With PBEsol on HSE06 geometries, we obtain for a complex of Hf-site Y and Hf-site Zr (YHf–ZrHf) in baddeleyite-type hafnia (charge 0, spin 1/2, about C1 symmetry, nucleus: Hf with 7 O at 2.04 to 2.21 Å, 2.14 Å from the atom with the most spin) a Voronoi spin population of the atom of -0.010 electrons.